Simulation summary

Calculations on chlorine on the tellurium site (next to 1 Al and 2 In) in a sheet of ordered InAlSe$_{1.5}$Te$_{1.5}$ (site fraction 1/6) with PBE yield a unit-cell parameter a of 3.910 Å, a b-axis lattice constant of 7.166 Å, a vertical distance between the top and bottom atoms of 7.099 Å, a ⟨d$_{NN}$⟩ (dopant site, 3-fold coordination) of 2.979 Å and a change in the in-plane area per atom of -1.140 %.
Calculations on Ta substituting for Nb in Ba3SrNb2O9 (P-3m1) (1 in 4) with PBE yield a unit-cell parameter a of 5.986 Å, a lattice constant c of 7.787 Å, a ⟨d$_{NN}$⟩ (dopant site, 3-fold coordination) of 1.916 Å and a per-atom volume change ΔV/V$_{0}$ of -0.124 %.
Calculations on neutral tantalum on the hafnium site in trigonal Nb$_{2}$TaHfN$_{4}$ (P3m1) (periodic cell with 32 atoms) with RPBE yield a mean density of states in a window of roughly ±0.4 eV centred on E$_{F}$ of 0.257 states/eV per atom.
Calculations on a neutral phosphorus self-interstitial in orthorhombic Al$_{5}$GaP$_{6}$ (C222) (pure-element reservoirs, 24-atom supercell) with PW91 (remark: doubtful: it includes the strain energy of another functional's geometry) yield a formation energy of 3.3 eV.
With HSE06@PBE, we obtain for a (11$\bar{2}$0) slab of trigonal ordered Mg$_{0.5}$Zn$_{0.5}$O (P3m1) (6.5 Å thick film) a CBM depth below vacuum of 3.3 eV.
Calculations on SnSi3 (R3m) with r2SCAN yield a unit-cell parameter a of 4.044 Å and a lattice constant c of 19.91 Å.
With PBE+D3, we obtain for a 2D sheet of ordered Sb$_{2}$Se$_{1.5}$Te$_{1.5}$ (remark: doubtful) an E$_{vac}$ − E$_{VBM}$ of 5.0 eV.
With PBEsol, we obtain for a (11$\bar{2}$0) slab of rhombohedral IGZO (InGaZnO$_{4}$) (R3m) (5.0 Å thick film) a computed band-gap energy of 1.0 eV. In the lab, bulk InGaZnO4 (R-3m) shows a band gap of 3.5 eV (single crystal).
With AM05, we obtain for orthorhombic CaSrSi (Pnma) a computed largest energy gap near the Fermi level of 0.354 eV and a computed highest occupied to lowest unoccupied eigenvalue gap of 0.354 eV.
With HSE06@PBE, we obtain for iodine on the bromine site (site 1 of 2) in orthorhombic ordered LiBr$_{0.5}$Cl$_{0.5}$ (Imma) (site fraction 1/8) a computed largest energy gap near the Fermi level of 5.746 eV and a computed highest occupied to lowest unoccupied eigenvalue gap of 5.746 eV.
With PBEsol, we obtain for zinc on the indium site (site 1 of 3) in rhombohedral In$_{3}$Au$_{2}$Sb (R3m) (site fraction 1/12) a substitution energy of 0.2 eV.
Calculations on a sheet of Al2SeS (P63mc) (3 layers) with PBE+D3(BJ) yield a harmonic average of the effective mass of holes over crystal directions of 4.741 mₑ.
With HSEsol, we obtain for rutile titania a computed band-gap energy of 3.3 eV. In experiments on it, the band gap is 3.0 eV (rutile, direct).
With r2SCAN, we obtain for lead on the hafnium site in tetragonal Ti$_{2}$HfN$_{3}$ (I4/mmm) (site fraction 1/5) a mean density of states in a window of roughly ±0.4 eV centred on E$_{F}$ of 0.367 states/eV per atom.
With PBE, we obtain for Al substituting for Cd (site 2 of 2) in CdTe (C2) (under -1.5% of biaxial strain in the (10-10) plane, 1 in 12) a b-axis lattice constant of 4.535 Å, a lattice constant c of 10.28 Å, a ⟨d$_{NN}$⟩ (dopant site, 4-fold coordination) of 2.775 Å and a per-atom volume change ΔV/V$_{0}$ of -0.563 %.
With PBEsol, we obtain for a (0001) slab of trigonal cerous oxide (Ce$_{2}$O$_{3}$) (P$\bar{3}$m1) (17.8 Å thick film) a work function of 2.6 eV. In the lab, Ce2O3 (phase not stated) shows a work function of 3.21 eV (1700 K, effective work function, thermionic emission).
Calculations on a neutral O interstitial in rutile NiF2 (P42/mnm) (24-atom cell) with SCAN yield a M$_{tot}$ per cell of 0.000 μ_B and a maximum local spin moment of 1.750 μ_B.
With PBE+D3(BJ), we obtain for a 2D sheet of rhombohedral Bi$_{2}$MnTe$_{4}$ (R$\bar{3}$m) (2-layer-thick film) a cleavage energy E$_{cl}$ of 0.4 J/m2.
Calculations on neutral molybdenum on the tantalum site (next to 2 Mo and 6 Ta) in rhombohedral MoTa (R$\bar{3}$m) (periodic cell with 32 atoms) with r2SCAN+rVV10 yield a mean density of states in a window of roughly ±0.4 eV centred on E$_{F}$ of 0.716 states/eV per atom.
Calculations on hexagonal ordered In$_{0.5}$Al$_{0.5}$Te (P$\bar{6}$m2) with rev-vdW-DF2 yield a harmonic average of the effective mass of holes over crystal directions of 0.213 mₑ, an arithmetic mean of the Voigt and Reuss shear moduli of 13.59 GPa, an E$_{VRH}$ of 33.99 GPa, an elastic stiffness c11 of 58.17 GPa, an elastic stiffness c12 of 17.53 GPa and an elastic stiffness c13 of 8.96 GPa.
Calculations on a (100) slab of tetragonal B$_{2}$Te$_{5}$ (I4/m) (8.0 Å thick film) with PBEsol yield a computed band-gap energy of 0.9 eV.
Calculations on a sheet of InSbTe3 (R3m) (2 layers) with PBE+D3(BJ) yield a nearest-neighbor distance averaged over all atoms of 2.972 Å, a vertical distance between the top and bottom atoms of 16.90 Å and a mean interlayer distance of 9.804 Å.
With PET-OMat-S+D3(BJ) (machine-learned potential), we obtain for a 2D sheet of hexagonal ordered In$_{0.5}$Ga$_{0.5}$S (P6$_{3}$mc) (3-layer-thick film) a cleavage energy E$_{cl}$ of 0.3 J/m2.
Calculations on hexagonal tungsten carbide (WC) (P6$_{3}$mc) with r2SCAN yield a mean density of states in a window of roughly ±0.2 eV centred on E$_{F}$ of 0.234 states/eV per atom and a mean magnitude of the group velocity on the Fermi surface of 3.695 10⁵ m/s.
Calculations on a (001) slab of germanium-III (5.4 Å slab, dangling bonds saturated with H) with HSE06 yield an E$_{vac}$ − E$_{VBM}$ of 5.6 eV.
With optB88-vdW, we obtain for cubic ordered Cs$_{0.75}$Rb$_{0.25}$H (Pm$\bar{3}$m) a K$_{0}$ of 11 GPa.
With PBEsol, we obtain for a (110) slab of orthorhombic CoSbO$_{4}$ (Imma) (6.3 Å thick film) a CBM depth below vacuum of 5.2 eV.
Calculations on ScHf3 (P63/mmc) with MACE-MPA-0 (machine-learned potential) yield a V/N of 23 A^3/atom.
With HSE06@PBE, we obtain for monoclinic ordered Si$_{0.5}$Ge$_{0.5}$ (Cm) a computed largest energy gap near the Fermi level of 1.216 eV and a computed highest occupied to lowest unoccupied eigenvalue gap of 1.216 eV. When Si0.5Ge0.5 (alloy, amorphous) is measured, the optical gap is 1.45 eV (film, hydrogenated a-Si,Ge:H, about 50 at.% Ge, glow discharge, Tauc plot).
Calculations on tetragonal ordered Ba$_{1.5}$Sr$_{0.5}$ZrSnO$_{6}$ (I4mm) with PBEsol yield a V/N of 14 A^3/atom.
With PBEsol, we obtain for a (001) slab of monoclinic Mo$_{2}$Nb$_{2}$Ta$_{2}$C$_{3}$ (C2/m) (20.9 Å thick film) a mean density of states in a window of roughly ±0.2 eV centred on E$_{F}$ of 0.484 states/eV per atom.
Calculations on neutral sulfur on the selenium site (site 2 of 3) in trigonal ordered WS$_{0.5}$Se$_{1.5}$ (P3m1) (pure-element reservoirs, 24-atom supercell) with rev-vdW-DF2 yield a formation energy of -0.6 eV.